DFT results

| formula | system | method | remark | result |
|---|---|---|---|---|
| the reaction Ti(N(CH3)2)2Cl2* + H* → Ti(N(CH3)2)2Cl* + HCl* on Si/Ti-terminated Ti5Si3(0001) | - | rev-vdW-DF2 | this method missed its lab check; the program warned about an electronic state; the path's real top is probably higher; probably too high; only an estimate, as no saddle converged | Ea relative to separately adsorbed reactants 2.85 eV |
| reaction of adsorbed Al(C2H5)2 with adsorbed CuI to form adsorbed Al(C2H5)2I and an adsorbed copper atom on Al/Cu-terminated η2-CuAl(001), with cell axes ordered b < c < a | - | rev-vdW-DF2 | this method missed its lab check | Ea relative to separately adsorbed reactants 0.76 eV |
| reaction Ni(EtCp)2* + H* → Ni(EtCp)* + EtCpH* on Ni/Si-terminated NiSi(010) (axes b < a < c) | EtCpH: 1-ethylcyclopentadiene | optB88-vdW//rev-vdW-DF2 | the same calculation in rev-vdW-DF2 missed its lab check; the path may rise further; only an estimate, as no saddle converged | Ea relative to separately adsorbed reactants 1.33 eV |
| NH* + O* → OH* + N* on the mixed hafnium–nitrogen-terminated (100) surface of HfN | - | rev-vdW-DF2 | this method missed its lab check | Ea relative to separately adsorbed reactants 0.92 eV |
| reaction Mo(acac)3* + H* → Mo(acac)2* + Hacac* on Mo(110) precovered with 9.1 H per nm² | 1.75 nm² cell, Hacac: acetylacetone (enol), acac: acetylacetonate | r2SCAN+rVV10//rev-vdW-DF2 | the same calculation in rev-vdW-DF2 missed its lab check on clean surfaces' barriers; the barrier may be too low, as DFT didn't follow the whole path; DFT didn't follow the whole path | Ea relative to separately adsorbed reactants 2.95 eV |
| the reaction NiCl2* + H* → NiCl* + HCl* on Ni(111) | - | RPBE//rev-vdW-DF2 | the saddle is only one stage's, and another may be higher; DFT didn't follow the whole path; the top lies below the separated reactants or products | Ea relative to separately adsorbed reactants 1.43 eV |
| step from cyclo[CH(O)CHCHCHCHCH]* and O* (initial state) to cyclo[CCHCHCH(O)CHCH]* and OH* (final state) on the Ir(100) facet | - | r2SCAN+rVV10//rev-vdW-DF2 | the same calculation in rev-vdW-DF2 missed its lab check; the barrier may be too low, as DFT didn't follow the whole path; a lower minimum lies just before the saddle | Ea relative to separately adsorbed reactants 1.34 eV |
| step in which adsorbed CCHCHCHCC and adsorbed O react to give adsorbed CCCHCHCC and adsorbed OH on Rh(100) | - | optB88-vdW//rev-vdW-DF2 | the same calculation in rev-vdW-DF2 missed its lab check | Ea relative to separately adsorbed reactants 1.55 eV |
| reaction ZrCp2Cl2* + H* → ZrCpCl2* + CpH* on Si-terminated ZrSi2(021) (axes c < a < b) | - | RPBE//rev-vdW-DF2 | the barrier may be far too high, as the path may not begin at the reactant's lowest pose; DFT didn't follow the whole path | Ea relative to separately adsorbed reactants 1.62 eV |
| reaction Ru(chd)(CO)3* + O* → Ru(chd)(CO)2* + CO2* on Ru(10-15) precovered with 5.9 O per nm² | 1.69 nm² cell, chd: 1,3-cyclohexadiene | r2SCAN+rVV10//rev-vdW-DF2 | the same calculation in rev-vdW-DF2 missed its lab check on clean surfaces' barriers; a ligand is bound by another atom than usual; the layer rearranges into a higher form than its reference, and a lower one may exist; an adsorbed state may be short-lived; the barrier may be far too high, as the path may not begin at the reactant's lowest pose; the search may have missed a lower arrangement of the layer | Ea relative to separately adsorbed reactants 1.61 eV |
| reaction MoCl4* + Si* → MoCl3* + SiCl* on Si-terminated Mo3Si(110) precovered with 8.9 Si per nm² | A = 1.35 nm² | rev-vdW-DF2 | this method missed its lab check on clean surfaces' barriers | Ea relative to separately adsorbed reactants 0.61 eV; transition-state energy relative to that on the clean surface, both referenced to the gas phase 1.40 eV |
| AlH2* + CuI* → AlH2I* + Cu* on Al/Cu-terminated θ-CuAl2(101) | - | r2SCAN+rVV10//rev-vdW-DF2 | the same calculation in rev-vdW-DF2 missed its lab check | Ea relative to separately adsorbed reactants 0.41 eV |
| F* + NH3* → HF* + NH2* on Al-terminated Ni2Al3(10-11) | - | r2SCAN+rVV10//rev-vdW-DF2 | the same calculation in rev-vdW-DF2 missed its lab check; a lower minimum lies just before the saddle | Ea relative to separately adsorbed reactants 1.57 eV |